Computed values

CH6BF4N3 (space group R3m), at 6 GPa / HSE06+D3 / change in volume -17.91 %
ScGe3O6H3 (space group R3m), at 3 GPa / r²SCAN / change in volume -10.12 %
N (space group C2/m, no. 12), 1.5 GPa / HSE06+D3 / change in volume -18.20 %
SNF (space group P-42<sub>1</sub>c, no. 114), 3 GPa / r²SCAN+D3(BJ) (remark: doubtful: two programs disagree under rev-vdW-DF2) / change in volume -10.40 %
TiPt<sub>2</sub>CoGe<sub>2</sub> (space group P-6m2, no. 187), 9 GPa / GGA-PBEsol / change in volume -4.263 %
GeCl<sub>3</sub> (space group R-3, no. 148), 4 GPa / HSE06+D3 / change in volume -25.17 %
Ni5Cu3In4 (space group P3m1), at 16 GPa / r²SCAN / change in volume -8.537 %
MnAu<sub>9</sub>Cu<sub>2</sub> (space group P4/mmm, no. 123), 5 GPa / r²SCAN / change in volume -3.016 %
Ti<sub>2</sub>TaV<sub>3</sub>C<sub>4</sub> (space group P-3m1, no. 164), 4 GPa / r²SCAN / change in volume -1.996 %
Hf<sub>3</sub>RuRh<sub>2</sub> (space group P4/mmm, no. 123), 12 GPa / r²SCAN / change in volume -5.214 %
PtTiNb<sub>2</sub>S<sub>8</sub> (space group P3m1, no. 156), 3 GPa / r²SCAN+D3(BJ) / change in volume -5.913 %
Au<sub>2</sub>In<sub>2</sub>Sb (space group P3m1, no. 156), 1 GPa / r²SCAN / change in volume -1.502 %
TiMn<sub>2</sub>Fe<sub>5</sub> (space group I4/mmm, no. 139), 2.5 GPa / GGA-PBEsol (remark: doubtful) / change in volume -1.336 %
Ni<sub>3</sub>Te<sub>4</sub> (space group R-3m, no. 166), 20 GPa / r²SCAN / change in volume -16.50 %
TiVIr<sub>6</sub> (space group P-6m2, no. 187), 20 GPa / r²SCAN / change in volume -5.207 %
AlAuB4 (space group P6/mmm), at 9 GPa / r²SCAN / change in volume -4.622 %
HgSiSe (space group P3m1), at 1 GPa / GGA-PBEsol / change in volume -2.096 %
Co<sub>2</sub>AuSn<sub>4</sub> (space group R-3m, no. 166), 5 GPa / r²SCAN / change in volume -3.945 %
LaFCl<sub>2</sub> (space group R3m, no. 160), 4 GPa / HSE06+D3 / change in volume -12.62 %
GaAl<sub>4</sub>N<sub>2</sub>As<sub>3</sub> (space group I-4m2, no. 119), 3 GPa / r²SCAN / change in volume -2.695 %
Ti4RuFe3 (space group I4/mmm), at 4 GPa / r²SCAN / change in volume -1.821 %
S (space group P2<sub>1</sub>/c, no. 14), 4 GPa / r²SCAN+D3(BJ) / change in volume -16.50 %
WCrO<sub>6</sub> (space group P4/nmm, no. 129), 10 GPa / r²SCAN / change in volume -10.71 %
Y<sub>3</sub>AlO<sub>6</sub> (space group R3, no. 146), 6 GPa / GGA-PBEsol / change in volume -3.807 %